{"compound": "dissociative electron attachment to gas-phase CH₂(SiH₃)₂ forming SiH₃⁻ and CH₂SiH₃", "system": "parent molecule: 1,3-disilapropane", "method": "ωB97M-V//ωB97X-D3(BJ)", "remark": "not checked against measurements", "thermochemical threshold energy at 0 K [eV]": 2.33}
{"compound": "MoP", "space_group": "P-6m2, No. 187", "system": "Al diffusion by exchange with a vacancy, Mo-site substitutional–vacancy pair, vacancy also on the Mo site", "method": "optB86b-vdW on r²SCAN geometries", "remark": "not checked against measurements; a structure wasn't relaxed in its final electronic state; a saddle isn't fully relaxed; activation energies built on it missed their lab check", "migration barrier (within the (001) plane) [eV]": 3.86, "upper bound on the migration barrier (in all three dimensions) [eV]": 5.55, "top of the highest hop in which the guest moves (above the lowest guest-vacancy pair) [eV]": 0.54}
{"compound": "otherwise H-covered Si(001)-2×1", "system": "reaction SiH2Cl* → SiH* + HCl(g) (elimination from an adsorbed fragment; the group's Cl leaves with one of its own H atoms) at the two atoms of one dimer (Ge-SiH2Cl and Ge-H), 2.36 nm² cell", "method": "r²SCAN+rVV10", "remark": "not checked against measurements", "reaction energy (to the separated products) [eV]": 2.83, "reaction energy (to the adsorbed products, before desorption) [eV]": 2.59, "desorption energy of the gaseous product [eV]": 0.24}
{"compound": "hexagonal La₂O₃", "system": "Pd at an interstitial site", "method": "r²SCAN with HSE06 band edges", "remark": "a lower state may be missing; such peaks were too low in GaN", "emission peak if radiative (hole capture at charge 0) [eV]": 1.09}
{"compound": "EtSH adsorbed on amorphous SiO2 with 2.1 OSiMe3 and 2.1 OH per nm²", "system": "intact molecule, surface coverage 0.69 nm^-2", "method": "ωB97M-V//r²SCAN+rVV10", "remark": "not checked against measurements; distant slab atoms move, so it may depend on the cell's size; one small patch, and a learned potential made the glass; the surface is metastable, as it has a lower form", "adsorption energy (negative if bound) [eV]": -0.52}
{"compound": "HfO₂ in the polar orthorhombic Pca2_1 structure with Y replacing 6.25% of the cations and O vacancies on 1.56% (compensating) and 3.12% (uncompensated) of the O sites", "system": "fully relaxed, one Hf₃₀Y₂O₆₁ special quasirandom structure (SQS), single-domain, x_1 along the long axis and x_3 along P, with P referenced to fluorite", "method": "r²SCAN+rVV10", "remark": "not checked against measurements; an electronic state is unsure", "elastic constant C44 [GPa]": 93, "elastic constant C55 [GPa]": 87, "elastic constant C66 [GPa]": 125}
{"compound": "SiO₂/GaN structure with polar interfaces", "system": "O vacancy (charge 0; 3.6 Å into the amorphous SiO2 from the interface at the Ga face (0001) of GaN; nearest its centre are Si at 1.4 Å, Si at 1.4 Å and O at 2.4 Å) in a stack", "method": "PBEsol on HSE06 geometries", "remark": "atoms' shifts narrowly missed their lab check; one small model of the interface", "initial-state Si 2p binding-energy shift caused by the defect (one atom 2.8 Å from the defect's centre) [eV]": 0.02, "initial-state O 1s binding-energy shift caused by the defect (one atom 2.8 Å from the defect's centre) [eV]": 0.09, "initial-state Si 2p binding-energy shift caused by the defect (one atom 2.9 Å from the defect's centre) [eV]": -0.02, "initial-state Si 2p binding-energy shift caused by the defect (one atom 3.1 Å from the defect's centre) [eV]": 0.00, "initial-state O 1s binding-energy shift caused by the defect (one atom 3.4 Å from the defect's centre) [eV]": 0.00, "initial-state O 1s binding-energy shift caused by the defect (one atom 3.5 Å from the defect's centre) [eV]": 0.05}
{"compound": "an isolated pair of neutral Si and I atoms", "system": "lowest electronic state found, the interaction energy over the bare nuclei's repulsion", "method": "scalar-relativistic r²SCAN", "remark": "not checked against measurements", "screening function (0.25 Å apart)": 0.184, "screening function (0.3 Å apart)": 0.148, "screening function (0.35 Å apart)": 0.119, "screening function (0.4 Å apart)": 0.0957, "screening function (0.45 Å apart)": 0.0780, "screening function (0.5 Å apart)": 0.0646}
{"compound": "dissociative electron attachment to gas-phase SeS yielding S⁻ and Se", "method": "PBE0-D3(BJ)//ωB97X-D3(BJ)", "remark": "not checked against measurements", "thermochemical threshold energy at 0 K [eV]": 1.91}
{"compound": "AlBr₂I* ⟶ AlBrI* + Br* at the Al-terminated (110) facet of γ-phase TiAl", "method": "optB88-vdW//rev-vdW-DF2", "remark": "this method puts whole depositions too far uphill", "reaction energy (each species adsorbed separately) [eV]": 0.02}
{"compound": "amorphous InGaZnO4", "system": "O atom (neighbours Zn at 1.92 Å (which has 4 O), In at 2.08 Å (5 O), In at 2.08 Å (5 O); 3.91 Å from the defect) at an O vacancy (charge 0; the missing O was bonded to 2 In and 2 Zn; nearest metals In at 1.4 Å, Zn at 1.8 Å, In at 2.4 Å, Zn at 2.8 Å and In at 3.8 Å)", "method": "HSE06 on r²SCAN geometries", "remark": "such values missed their lab check; a learned potential made the glass", "quadrupole coupling C_Q of ¹⁷O [MHz]": -3.12, "field-gradient asymmetry η": 0.46}
{"compound": "bare Cu(111)", "system": "reaction [C5H4N]* + Ru(tmm)(CO)3 → [C5H4N]Ru(tmm)(CO)2* + CO (Ru(tmm)(CO)3 = tricarbonyl(trimethylenemethane)ruthenium) at a full inhibitor layer of pyridine (bound by pyridine → C5H4N* + ½ H2; 4.7 per nm²), 1.48 nm² cell, gas at 10 Pa", "method": "transition-state theory on r²SCAN+rVV10", "remark": "not checked against measurements; from a constrained structure, not a true saddle; with estimated vibrations", "Arrhenius activation energy of the reaction from the adsorbed state (250 °C) [eV]": 3.45, "log10 of the prefactor of the reaction from the adsorbed state in s⁻¹ (250 °C)": 13.0, "log10 of the rate constant of the reaction from the adsorbed state in s⁻¹ (250 °C)": -20.2, "log10 of the reaction probability per collision (250 °C)": -34.1}
{"compound": "ferroelectric LiNbO3", "space_group": "R3c", "system": "interstitial Ru, in the growth that favours it most, with chemical potentials relative to the elements of 0 eV for Ru", "method": "r²SCAN with HSE06 band edges", "remark": "a lower state may be missing; an unsure finite-size correction; not checked against measurements", "formation energy with Fermi level at valence band top (charge +6) [eV]": -12.77}
{"compound": "the gas-phase reaction Mo(N(CH3)2)4 + SiH3OH → Mo(N(CH3)2)3(OSiH3) + HN(CH3)2", "system": "second reactant: a molecular model of a lone silanol, in its smallest model; surface modeled: silica", "method": "PW6B95-D3(BJ)//ωB97X-D3(BJ)", "remark": "not checked against measurements", "reaction enthalpy at 298 K [kJ/mol]": -31.0}
{"compound": "CoNb₄Si", "space_group": "P4/mcc, No. 124", "system": "geometry optimized at the r²SCAN level", "method": "DFT (PBEsol)", "ballistic conductance per area (across the (001) plane) [×10¹⁵ S/m²]": 0.549, "ballistic conductance per area (across the (100) plane) [×10¹⁵ S/m²]": 0.430, "ballistic conductance per area (across the (110) plane) [×10¹⁵ S/m²]": 0.431, "ballistic conductance per area (across the (101) plane) [×10¹⁵ S/m²]": 0.514, "ballistic conductance per area (across the (111) plane) [×10¹⁵ S/m²]": 0.497}
{"compound": "chlorinated rutile TiO2(110), with 2.6 terminal Cl and 2.6 bridging Cl per nm²", "system": "surface Ti atom (bonded to 5 O and Cl; 2.5 Å below the surface's top heavy atom; one of 7 alike)", "method": "r²SCAN+rVV10", "shortest bond length Ti-O [Å]": 1.82, "longest bond length Ti-O [Å]": 2.00, "bond length Ti-Cl [Å]": 2.40}